Computed values

[DFT-r2SCAN] ZrNbMn in I4mm, #107: distance between the nearest niobium and manganese atoms = 2.66 Å, distance between the nearest zirconium and niobium atoms = 3.00 Å
[DFT-r2SCAN] BaNb₂O₆ in Pmma, #51: b-axis electron effective mass = 0.32 m₀, me*[001] = 0.86 m₀, conduction-band effective mass along a = 24 m₀